Simulation summary

r2SCAN+rVV10 predicts that CrPSe₃ (space group P2₁/m, no. 11) has a hole mass within layers of 1.1 m_e, a hole density of states mass of 2.1 m_e, an effective density of valence states at 300 K of 7.6e+19 per cm³, a distance to the next valence band of its spin of 0.24 eV and a distance to the valence top of the other spin of 0.25 eV.
r2SCAN+rVV10 gives C₉H₆EuN₃O₇ (space group P-1, no. 2) a hole mass within layers of 13 m_e, a hole density of states mass of 5.7 m_e, an effective density of valence states at 300 K of 3.4e+20 per cm³, a distance to the next valence band of its spin of 0.01 eV and a distance to the valence top of the other spin of 0.11 eV.
r2SCAN+U+rVV10 gives iron tantalum fluoride (FeTa₂F₁₂) (space group P-1, no. 2) a hole mass within layers of 30 m_e, a hole density of states mass of 18 m_e, an effective density of valence states at 300 K of 1.9e+21 per cm³ and a distance to the valence top of the other spin of 2.08 eV.
r2SCAN+rVV10 predicts that chromium sulfide bromide (space group Pmmn, no. 59) has a hole mass within layers of 0.83 m_e, a hole density of states mass of 0.87 m_e, an effective density of valence states at 300 K of 2e+19 per cm³, a distance to the next valence band of its spin of 0.33 eV and a distance to the valence top of the other spin of 0.43 eV.
r2SCAN+rVV10 predicts that UBr₃Cl (space group C2/m, no. 12) has a hole mass within layers of 11 m_e, a hole density of states mass of 11 m_e, an effective density of valence states at 300 K of 9.2e+20 per cm³, a distance to the next valence band of its spin of 0.01 eV and a distance to the valence top of the other spin of 1.05 eV.
r2SCAN+rVV10 gives ordered CrSeBr₀.₅Cl₀.₅ (space group Pmm2, no. 25) a hole mass within layers of 0.27 m_e, a hole density of states mass of 0.83 m_e, an effective density of valence states at 300 K of 1.9e+19 per cm³, a distance to the next valence band of its spin of 0.15 eV and a distance to the valence top of the other spin of 0.04 eV.
r2SCAN+rVV10 gives plutonium tribromide (space group C2/m, no. 12) a hole mass within layers of 6.6 m_e, a hole density of states mass of 4.2 m_e, an effective density of valence states at 300 K of 2.2e+20 per cm³, a distance to the next valence band of its spin of 0.03 eV and a distance to the valence top of the other spin of 1.09 eV.
r2SCAN+U+rVV10 gives nickel tantalum fluoride (NiTa₂F₁₂) (space group P-1, no. 2) a hole mass within layers of 12 m_e, a hole density of states mass of 11 m_e, an effective density of valence states at 300 K of 9.2e+20 per cm³, a distance to the next valence band of its spin of 0.01 eV and a distance to the valence top of the other spin of 0.38 eV.
r2SCAN+rVV10 gives chromium antimony triselenide (space group P2₁/m, no. 11) a hole mass within layers of 0.55 m_e, a hole density of states mass of 0.41 m_e, an effective density of valence states at 300 K of 6.5e+18 per cm³, a distance to the next valence band of its spin of 0.89 eV and a distance to the valence top of the other spin of 0.10 eV.
r2SCAN+U+rVV10 predicts that Np2VCl8 (space group C2/m) has a hole mass within layers of 5.7 m_e, a hole density of states mass of 10 m_e, an effective density of valence states at 300 K of 8.2e+20 per cm³, a distance to the next valence band of its spin of 0.00 eV and a distance to the valence top of the other spin of 0.16 eV.
r2SCAN+rVV10 predicts that C₃₄H₃₀N₂NiO₁₂ (space group P-1, no. 2) has a hole mass within layers of 28 m_e, a hole density of states mass of 6.7 m_e, an effective density of valence states at 300 K of 4.4e+20 per cm³, a distance to the next valence band of its spin of 0.42 eV and a distance to the valence top of the other spin of 0.25 eV.
r2SCAN+U+rVV10 predicts that CuMn5Cl12 (space group C2/m) has a hole mass within layers of 5.5 m_e, a hole density of states mass of 7.6 m_e, an effective density of valence states at 300 K of 5.2e+20 per cm³, a distance to the next valence band of its spin of 0.00 eV and a distance to the valence top of the other spin of 0.53 eV.